Simulation summary

c-elemental silicon, nearest-neighbor C_{Si}–Cl_{i} pair, charge -1, Cs but nearly C3v symmetry, local vibrational mode: the highest of 3; DFT (r2SCAN); harmonic vibrational frequency 725 cm⁻¹; harmonic vibrational frequency (64-site supercell, single k-point) 715 cm⁻¹; harmonic vibrational wavenumber after ¹²C → ¹³C isotopic substitution of the defect's C 702 cm⁻¹
amorphous SiO2 with 4.1 OH per nm², band of the antisymmetric Hf-Cl stretch of Cl bonded to Hf (mixed with the torsion of OH bonded to Si; one mode per cell) at the reacting site after the step O-H* + HfCl4 → O-HfCl3* + HCl, 1.5 nm² cell; r2SCAN+rVV10 (remark: such values missed their lab check in r2SCAN+rVV10; one small patch, and a learned potential made the glass; the product may have lower forms; less sure, as it couples to atoms that were held); harmonic frequency 329 cm⁻¹